[HSE (33% exact exchange) defect energies in mass action] SnS containing 10^18.3 Na atoms/cm³, grown at 680 °C and anion richness 1 (0 = anion-poor, 1 = anion-rich): log10 of the holes per cm³ = 19.71, log10 of the compensating charge per cm³ = 15.32, log10 of the solubility per cm³ = 20.18, supersaturation = -0.474 eV
[VASP (PBEsol)] carbon-doped GaAs with a dopant concentration of 10^19.3 cm⁻³, annealed at 400 °C after growth at 500 °C, an anion share of 0.2 and a hydrogen pressure of 10^−1 bar: log10 of the holes per cm³ = 19.29, log10 of the compensating charge per cm³ = 16.95, supersaturation = 1.46 eV
[HSE06 defect energies in mass action] InSe, doped with 10^17.7 cm⁻³ Cd, grown at 650 °C with anion share 1: log10 of the holes per cm³ = 17.04, log10 of the compensating charge per cm³ = 16.19, supersaturation = 0.223 eV
[VASP (PBEsol)] 40% SnS-alloyed SnSe:Na (N_Na = 10^19.9 cm⁻³, T_growth = 500 °C, anion share = 1): log10 of the holes per cm³ = 20.08, log10 of the compensating charge per cm³ = 13.13
[VASP (PBEsol with hybrid band edges)] beryllium-doped GaSb with a dopant concentration of 10^20.28 cm⁻³, annealed at 550 °C after growth at 550 °C, an anion share of 0.65 and a hydrogen partial pressure of 10^−0.5 bar: log10 of the holes per cm³ = 20.28, log10 of the compensating charge per cm³ = 17.11, log10 of the solubility per cm³ = 19.73, supersaturation = 0.268 eV
[VASP (PBEsol)] crystal of CuAlO2 with magnesium doping of 10^20.1 per cm³, thermally annealed at 500 °C following 500 °C growth at anion share 1 and copper share 0.5 under hydrogen at 10^−2 bar (remark: hydrogen from H2 or its compound with the anion, whichever gives it the lower chemical potential): log10 of the holes per cm³ = 18.36, log10 of the solubility per cm³ = 21.47, supersaturation = -0.465 eV
[VASP (PBEsol)] magnesium-doped GaAs with a dopant concentration of 10^17.3 cm⁻³, annealed at 600 °C after growth at 770 °C, an anion share of 0.37 and a hydrogen partial pressure of 10^−4 bar: log10 of the holes per cm³ = 17.28, log10 of the compensating charge per cm³ = 12.45, supersaturation = -0.605 eV
[HSE (25% exact exchange in Si, 33% in Ge) defect energies with mass action] Si, doped with 10^19.4 cm⁻³ B, grown at 1200 °C: log10 of the holes per cm³ = 19.40, supersaturation = -0.131 eV
[HSE (25% exact exchange in Si, 33% in Ge) defect energies in mass action] germanium containing 10^20.45 gallium atoms per cm³, grown in a 10^−4 bar hydrogen atmosphere at 700 °C and then heat-treated at 600 °C: log10 of the holes per cm³ = 20.45
[our DFT code (r²SCAN)] 10% SnSe-alloyed SnS:Na (N_Na = 10^18.55 cm⁻³, T_growth = 300 °C, anion share = 0.85): log10 of the holes per cm³ = 19.31, supersaturation = -0.313 eV
[our DFT code (r²SCAN)] 4H-SiC, doped with 10^17.6 cm⁻³ Al and 10^19.8 cm⁻³ Ge, grown at 1400 °C with anion share 1: log10 of the holes per cm³ = 17.16, supersaturation = -0.155 eV
[VASP (PBEsol with hybrid band edges)] zinc-doped GaAs with a dopant concentration of 10^17 cm⁻³, annealed at 550 °C after growth at 650 °C, an anion share of 0.4 and a hydrogen partial pressure of 10^−1 bar: log10 of the holes per cm³ = 16.98, acceptor level = 0.0223 eV, supersaturation = -0.890 eV